| compound | case | method | remark | energy change of the surface reaction, each species adsorbed on its own [eV] |
|---|---|---|---|---|
| reaction iPr-dad* → CH3CH(CH3)NCHCHNC(CH3)CH3* + H* on Ni/Si-terminated NiSi(010) (axes b < a < c) | iPr-dad: 1,4-diisopropyl-1,4-diazabutadiene | RPBE//rev-vdW-DF2 | not checked against measurements; may include a sideways shift of the top layer, which this method favours | 0.30 |
| scission of a ring bond in cyclo[CCHCHCHCCHCHCH]*, yielding CHCHCCHCHCHCCH*, on Rh(100) | - | RPBE//rev-vdW-DF2 | not checked against measurements | -1.23 |